DFT results

formula, space group, case, theory, remark, result
the gas-phase reaction Mo(CO)5 + C6H5OH → MoH(OC6H5)(CO)5, -, "second reactant: a molecular model of a phenolic hydroxyl; surface modeled: an oxidised carbon mask, or a resist", ωB97X-D3(BJ), the product's new H bridges the metal and a ligand's carbon, change in entropy from reactants to products at 298 K and 1 bar -166.5 J/(mol K); zero-point energy difference (products minus reactants) -7.4 kJ mol⁻¹
gas-phase dissociation ZrMeF2 → ZrMeF + F, -, -, r²SCAN-D4//ωB97X-D3(BJ), not checked against measurements; a ground state's spin is unsure, bond dissociation energy (BDE) at 0 K 6.92 eV
low quartz (silica), -, "V_Si–V_O center, charge +1, spin 1/2, about C1 symmetry, nucleus: O with 1 O at 1.32 Å and 1 Si at 1.89 Å, 1.32 Å from the atom with the most spin", DD-PBE0 on HSE06 geometries, this charge is never the stable one, isotropic hyperfine parameter a for ¹⁷O -66.4 MHz; uniaxial hyperfine constant b of the oxygen-17 nucleus (A∥ = a + 2b) -79.7 MHz; ¹⁷O CQ -14.9 MHz; ∫(ρ↑ − ρ↓) dV over the atom's Voronoi cell 0.434 electrons
tungsten disilicide, I4/mmm, "vacancy-mediated Ag diffusion, substitutional on the W site, paired with V_W", r²SCAN, not checked against measurements; may not be converged with the cell's size, "Eb(solute–vacancy), with Eb > 0 for attraction 0.40 eV"
clean copper (111) surface, -, "reaction Ru(tmm)(CO)3 → Ru(tmm)(CO)2* + CO* (Ru(tmm)(CO)3 = tricarbonyl(trimethylenemethane)ruthenium) at a full inhibitor layer of iodoethane (bound by EtI → C2H5* + I*; 2.7 per nm²), simulation cell cross-section 1.48 nm²", r²SCAN+rVV10, "not checked against measurements; from a constrained structure, not a true saddle", "ETS relative to the separated reactants 0.86 eV; activation barrier from the adsorbed state 1.33 eV; TS energy on the inhibited surface relative to that on the uninhibited surface, each at its best site 1.62 eV"
"aqueous cleavage of the Si-Si bond of SiF-Si at a corner of a ten-atom cage cut from silicon and capped with H, as on a (111) face (a cluster model of silicon) by F⁻", -, "explicit solvation by 3 further H2O, 1 mol dm⁻³ etchant, by an associative mechanism", PBE0-D3(BJ)/SMD//B3LYP-D4, "this method missed its lab check; rough, as its top isn't a saddle; B3LYP-D4 and ωB97M-V disagree, so the saddle may be misplaced", "free energy of activation ΔG_act (25 °C, max. rise from reactants or any prior minimum) 86.9 kJ mol⁻¹; base-10 logarithm of the per-bond Eyring rate in s⁻¹ at 25 °C and an etchant concentration of 1 mol L⁻¹ -2.4"
gallium antimonide, F4̄3m, "Al_Ga at the (110) APB, in the q = 0 charge state", r²SCAN (VASP), -, Bader charge of Al at the site nearest the fault plane 1.7 e; distance from Al on the site closest to the fault plane to its nearest Ga neighbor 2.474 Å; off-site shift Δr(Al) at the site closest to the fault 0.06 Å; Bader charge of Al far from the fault 1.7 e; distance from Al to its nearest Sb neighbor in the bulk-like region far from the fault 2.669 Å; distance of the Al atom from its ideal site in the bulk-like region far from the fault 0.00 Å
reconstructed hydroxylated hexagonal La₂O₃(0001) with OH groups after adsorption of 1.7 HCl/nm², -, "removal of one surface atom as H2O(g), 1.20 nm^2 surface supercell", RPBE//r²SCAN+rVV10, "not checked against measurements; a rebuilt layer, which a real surface needn't reach; an upper bound", "minimum removal energy over the sites sampled, any ligands coming from the surface 0.91 eV"
zinc-blende Si₀.₅Ge₀.₅, F4̄3m, "Bᵢ, an ordered alloy, charge 0, spin 1/2, about Cs symmetry, nucleus: B with 2 Si at 1.95 to 1.96 Å and 1 Ge at 1.98 Å, part of the defect, 1.98 Å from the atom with the most spin", r²SCAN on HSE06 geometries, this charge is never the stable one, ¹¹B quadrupolar coupling constant CQ 4.57 MHz; ∫(ρ↑ − ρ↓) dV over the atom's Voronoi cell 0.016 electrons
rutile TiO₂ supercell (8 formula units) with 1 Sb substituting for Ti and 1 N for O, -, "single-domain Imm2 phase, lowest-energy configuration sampled, clamped at its stress-free lattice, 0 K, parent rutile axes ordered a ≤ b", LDA, the same calculation in r2SCAN+rVV10 missed its lab check; functionals disagree on how polar it is; undoped rutile TiO2 comes out much too soft, effective dielectric constant along the c axis over a ±1 MV/cm field range 150; change in c-axis polarization from 0 to 1 MV/cm 13.22 μC cm⁻²; energy storage density at 1 MV/cm along c 6.27 J/cm³
HCO adsorbed on Ir(111) precovered with 5.8 CH per nm², -, 1.03 nm² cell, rev-vdW-DF2, -, q_Bader(ads) -0.43 e; ΔΦ_ads -0.02 eV; highest harmonic wavenumber of the adsorbate 2923 cm⁻¹
Ru(0001) with one hcp-bound O atom per four top-layer Ru atoms (2×2 periodicity), -, "surface Ru atom (bonded to O and 9 Ru, and to C and Ru of the adsorbate; 1.1 Å below the adsorbate-free surface's top heavy atom; one of 2 alike) beside the adsorbed product of the step Ru(dmbd)(CO)3 → Ru(dmbd)(CO)2* + CO* (dmbd = 2,3-dimethylbutadiene), adsorbed at an areal density of 0.99/nm²", RPBE ΔSCF on r²SCAN+rVV10 geometries, "its lab check passed, but had no case like this; the product may have lower forms", "Ru 3d5/2 BE (vs. EF, one-point calibration to experiment) 280.09 eV; ΔEB(Ru 3d5/2) relative to the substrate line 0.09 eV"